Computed values

Calculations on Se substituting for Pt at an intrinsic stacking fault (ISF) on (111) in Pt (space group #225) with r2SCAN meta-GGA (remark: not checked against measurements; a lower structure may be missing; may be too low, as whole planes slid) yield a segregation energy at the site closest to the fault plane (negative = bound) of -0.984 eV. Calculations on Ga in place of one Mo atom 1.4 Å below the Mo(100) surface with r2SCAN+rVV10 on rescaled rev-vdW-DF2 geometries (remark: the same calculation in rev-vdW-DF2 missed its lab check on pure metals; reference state: run without spin, though it may be magnetic) yield an energy of the impurity at this site relative to the same kind of site 4.6 Å deep (negative means more stable here) of 0.10 eV. With r2SCAN+rVV10 on rescaled rev-vdW-DF2 geometries, we obtain for Sb in place of one N atom in the top plane of the TiN(100) surface (Sb relaxes off the site) (remark: the same calculation in rev-vdW-DF2 missed its lab check on pure metals; reference state: run without spin, though it may be magnetic) an energy of the impurity at this site relative to the same kind of site 4.3 Å deep (negative means more stable here) of -10.36 eV. With PBEsol on rescaled r2SCAN geometries (VASP), we obtain for Sn_Si at a single Shockley stacking fault (1SSF) of type (3,1) on (0001) in SiC (space group #186) (4H stacking, Zhdanov indices ordered towards the Si face, total charge 0 e) (remark: not checked against measurements) a segregation energy at the site closest to the fault plane (relative to the bulk hexagonal site, negative if bound) of 0.041 eV and a ΔE_seg = E(lowest-energy site near fault) − E(bulk hexagonal site) of 0.003 eV. Calculations on Hf on Ti's site at the I2 stacking fault on (0001) in Ti (space group P63/mmc) with PBEsol on r2SCAN geometries (remark: not checked against measurements) yield a segregation energy at the site closest to the fault plane (negative = bound) of -0.045 eV. With PBEsol on r2SCAN geometries, we obtain for Ti substituting for Al at the (111) coherent twin boundary in Al3Sc (space group #221) (remark: not checked against measurements) a segregation energy at the site closest to the fault plane (negative = bound) of -0.045 eV and a segregation energy at the lowest-energy site near the fault (negative = bound) of -0.088 eV. Calculations on Se on Si's site at the stacking fault on (001) in TiSi2 (space group Fddd) (with a shift of 1/4[110], axes b < a < c) with r2SCAN meta-GGA (remark: not checked against measurements) yield a segregation energy at the site closest to the fault plane (negative = bound) of -0.191 eV. With PBEsol on r2SCAN geometries, we obtain for Mg_Ta at the unstable stacking fault along the 1/2[1-11] slip path on (110) in Ta (space group #229) (remark: not checked against measurements) a segregation energy at the site closest to the fault plane (negative = bound) of -0.106 eV. With RPBE on r2SCAN geometries, we obtain for Se substituting for Rh at an intrinsic stacking fault (ISF) on (111) in Rh (space group #225) (remark: not checked against measurements) a segregation energy at the site closest to the fault plane (negative = bound) of -0.135 eV. With PBEsol on r2SCAN geometries, we obtain for interstitial lithium at a prismatic stacking fault lying in the (11-20) plane of ZnO (space group #186) (shift vector 1/2[1-101], supercell charge +1) (remark: not checked against measurements) a defect–fault interaction energy at the energetically preferred fault site, negative if attractive of -0.514 eV. With rev-vdW-DF2, we obtain for Ti substituting for one Si atom at a depth of 3.0 Å in Co/Si-terminated CoSi(100) (remark: this method missed its lab check on pure metals) an energy of the impurity at this site relative to the same kind of site 4.4 Å deep (negative means more stable here) of -0.02 eV. With PBEsol on r2SCAN geometries, we obtain for Ni substituting for Au at the (111) coherent twin boundary in Au (space group #225) (remark: not checked against measurements) a segregation energy at the site closest to the fault plane (negative = bound) of 0.051 eV and a segregation energy at the lowest-energy site near the fault (negative = bound) of 0.030 eV.